First-principles data

Formula, Symmetry, experimental value, Theory, B_0 [GPa]
rhombohedral ZrTi2NbMoN5, "R3m, No. 160", -, r²SCAN, 296
monoclinic Ta2Se3, "P21/m, No. 11", -, r²SCAN, 71
triclinic Li2Mn2GaTe5, "P1, No. 1", -, r²SCAN, 30
CuAsO3, C2/m, -, r²SCAN, 125
rhombohedral TiVO3, "R3c, No. 161", -, r2SCAN+U, 195
monoclinic CuMn4SbTe3, "Cm, No. 8", -, r2SCAN+rVV10, 34
rhombohedral Cu7In6TiO14, "R-3, No. 148", -, r²SCAN, 141
cubic Ti4Fe8Sn3Sb, "Pm-3m, No. 221", -, r²SCAN, 133
PdHg4, Im-3m, -, r2SCAN+rVV10, 70
Mg4Ni2SiO8, I4/mmm, -, r2SCAN+U, 170
Li3CuBeS3, Cm, -, r²SCAN, 55
tetragonal V5Fe10Ga4Si, "I4/m, No. 87", -, r²SCAN, 159
triclinic Li2MgCdHfO5, "P1, No. 1", -, r²SCAN, 131
tetragonal Cr5Al2Si, "I4/mcm, No. 140", -, r²SCAN, 86
orthorhombic HfFe4Si2, "Pnnm, No. 58", -, r²SCAN, 165
Ruddlesden-Popper Sr2HfO4, I4/mmm, -, r²SCAN, 133
orthorhombic CuNiF7, "Imma, No. 74", -, r²SCAN, 45
BaLaTiNbO6, P-43m, -, r²SCAN, 181
rhombohedral Zr2Ta2Os3Zn, "R-3m, No. 166", -, r²SCAN, 190
orthorhombic BeP2S6, "Fdd2, No. 43", -, r²SCAN, 30
rhombohedral Ni3Pb2S2, "R-3m, No. 166", -, r²SCAN, 69
rhombohedral Ni3Mo8N12, "R-3, No. 148", -, r²SCAN, 304
stannite Ag2CdGeSe4, -, -, r2SCAN+rVV10, 55
rhombohedral LiVF3, "R3c, No. 161", -, r2SCAN+U, 73
rhombohedral manganese metasilicate, "R-3, No. 148", MnSiO3 (clinopyroxene P21/c): bulk modulus = 102 GPa, r2SCAN+U, 203
monoclinic MgCr3S4, "C2/c, No. 15", -, r²SCAN, 74
hexagonal Nb9PdAs7, "P-6, No. 174", -, r²SCAN, 181
cubic Zn2Co3IrS8, "P-43m, No. 215", -, r²SCAN, 118
TiVCrC, P4/nmm, -, r²SCAN, 177
orthorhombic Li5CaF7, "Cmcm, No. 63", -, r²SCAN, 71
tetragonal Cr3SnN, "P-4m2, No. 115", -, r²SCAN, 116
tetragonal Sc3Co4Pd2In3, "I4/mmm, No. 139", -, r²SCAN, 115